When RbYSiS$_{4}$ (space group P2$_{1}$, monoclinic) is calculated with HSE06, the calculated band gap is 3.9 eV.
When Zn8TeSe7 (space group F-43m) is calculated with G0W0 with spin-orbit coupling, the calculated band gap is 2.2 eV.
When ordered In$_{0.2}$Ga$_{0.8}$N (space group P3m1, trigonal) is calculated with G0W0 with spin-orbit coupling, the calculated band gap is 1.5 eV. Experimentally, In0.2Ga0.8N (alloy, P63mc) has a band gap of 2.4 eV (film, 298 K, n-type, corrected for Fermi energy using interpolated electron mass, resonant Raman scattering).
When InVI$_{3}$ (indium vanadium iodide) (space group P6$_{3}$/mmc, hexagonal) is calculated with HSE06, the calculated band gap is 2.6 eV.
When ZnBeSiO$_{4}$ (space group R3, rhombohedral) is calculated with DD-r2SCANH with spin-orbit coupling, the calculated band gap is 8.2 eV.
We ran GW (G0W0@r2SCAN) on OsSi$_{2}$ (osmium silicide) (space group Cmce, orthorhombic) (start: r²SCAN) and found that its calculated band gap is 1.3 eV. Experiment gives it a band gap of 1.4 eV (orthorhombic).
When PaS$_{2}$Br (space group Cmcm, orthorhombic) is calculated with r2SCAN+rVV10, the calculated band gap is 0.2 eV.
When KSrCa$_{3}$Co$_{8}$GaGe$_{7}$ (space group I4mm, tetragonal) is calculated with HSE06, the calculated band gap is 0.0 eV.
We ran r2SCAN on Y$_{4}$Zr$_{3}$Ta$_{4}$C$_{8}$ (yttrium zirconium tantalum carbide) (space group C2/m, monoclinic) and found that its calculated band gap is 0.0 eV.
When EuUO4 (space group Cmmm) is calculated with HSE06, the calculated band gap is 1.4 eV.
We ran HSE06 on AlV$_{2}$O$_{6}$F·2H$_{2}$O (space group C2/m, monoclinic) and found that its calculated band gap is 4.5 eV.
We ran r2SCAN+rVV10 on Lu4Pd3 (space group I4/mmm) and found that its calculated band gap is 0.0 eV.